Within HSE06 ΔSCF on r2SCAN+rVV10 geometries, a C atom (in C5H16NSi, which has no bond to the surface; bonded to 3 H and Si; C-Si 1.85 Å; one of 2 alike) of reacted SiMe3(NMe2) (turned into C5H16NSi (with H from the slab, with no bond to the surface)) on α-quartz SiO2(10-10) with 7.6 vicinal silanols per nm² (coverage 0.76 per nm²) (remark: its lab check passed, but had no case like this; other products may be lower) is found to have a C 1s BE (vs. E_vac of the adsorbate-free surface, one-point calibration to experiment) of 290.47 eV.
Within r2SCAN ΔSCF on r2SCAN+rVV10 geometries, a C atom (in C8H19HfO3; bonded to 3 H and C; one of 6 alike) of the adsorbed product of the step O-Hf(OtBu)3* + H2O → O-Hf(OH)(OtBu)2* + tBuOH (earlier: Hf(OtBu)4 binds at O-H and loses OtBu as tBuOH) on hydroxylated m-HfO2(-111) with terminal and bridging OH coverages of 2.3 and 2.3 nm⁻² (adsorbate coverage of 0.76 per nm²) (remark: its lab check passed, but had no case like this; the product may have lower forms) is found to have a C 1s BE (vs. E_vac of the adsorbate-free surface, one-point calibration to experiment) of 290.32 eV.